Calculated properties

| Compound | Method | Remark | Result |
|---|---|---|---|
| Ta_Mo in free-standing monolayer 2H-MoS<sub>2</sub> under 4% biaxial tensile strain | r²SCAN+rVV10 | not checked against measurements | formation energy when neutral (from bcc Ta and bcc Mo) -1.00 eV |
| I on S's site in free-standing monolayer 2H-WS2 | rev-vdW-DF2 | a lower bound, as the guest's own compounds aren't counted; not checked against measurements | formation energy when neutral (W-rich, with I from solid I) 1.58 eV; formation energy when neutral (S-rich, with I from solid I) 2.82 eV |
| Nb_W in free-standing monolayer 2H-WSe<sub>2</sub> under 4% biaxial tensile strain | hybrid DFT (HSE06) | a lower bound, as the guest's own compounds aren't counted; not checked against measurements | formation energy when neutral (W-rich, with Nb from bcc Nb) -1.26 eV; formation energy when neutral (Se-rich, with Nb from bcc Nb) -3.06 eV |